compound, case, functional, remark, "ideal coercive field from the steepest point of the switching energy profile, forward [MV/cm]", "theoretical intrinsic coercivity from the steepest slope of the polarization-reversal path, backward [MV/cm]"
polar orthorhombic (Pca21) HfO2 with Ce on 6.25% of the cation sites, "(111) film at +2% biaxial strain, one quasi-random Hf30Ce2O64 cell, uniform polarization reversal through the tetragonal structure", r²SCAN, the same calculation in r2SCAN+rVV10 missed its lab check; real films switch at far lower fields, 12.5, 12.6